Calculated properties

HSE06 hybrid DFT run on Al2Ga3InN6 (#157), neutral In on the Al site, 36 atoms per supercell finished: theoretical largest spacing between adjacent energy levels near the Fermi level = 3.178 eV, theoretical E_LUMO − E_HOMO = 3.178 eV
HSE06 hybrid DFT run on Pd8AuSn2 (Immm) finished: theoretical Eg = 0.00 eV